Simulation summary

YTe [P63/mmc]; r2SCAN+rVV10; principal component of the electric field gradient at the yttrium site -1.79 ×10²¹ V/m²; Y-site field-gradient asymmetry parameter 0.00
Fe3Ga [No. 139]; r2SCAN; ΔHf -0.1 eV per atom
Rb2KMoF6 [No. 225]; HSE06; theoretical direct band gap 3.95 eV
CaNi2RuO6 [No. 146]; r2SCAN+U; ΔE to next VB (same spin) 0.05 eV
Nb5SnB2 [No. 140]; r2SCAN; Nb 4d electron count per atom (filled states) 4.2; niobium 4d band centre (filled states only, Fermi level at zero) -2.18 eV; Sn 5s electron count per atom (filled states) 1.2; tin 5s band centre (filled states only, Fermi level at zero) -8.39 eV; Sn 5p electron count per atom (filled states) 2.9; tin 5p band centre (filled states only, Fermi level at zero) -3.06 eV
La4PtSn [No. 11]; r2SCAN; Fermi-level density of states g(EF) in the presence of SOC 0.92 per eV per atom
VCoNi [No. 63]; r2SCAN; optical dielectric constant (real part, 633 nm) 11; imaginary part of the dielectric constant at a wavelength of 633 nm 46
Fe7Ga12 [No. 2]; r2SCAN; Drude plasma energy ħΩ_p 3.77 eV; root-mean-square Fermi velocity 4.29 ×10⁵ m/s; electrical resistivity times electron MFP 19.2 ×10⁻¹⁶ Ω m²; ħω_p,min 3.39 eV; largest intraband plasma frequency 4.15 eV; product of resistivity and electron mean free path along the most favourable axis 16.4 ×10⁻¹⁶ Ω m²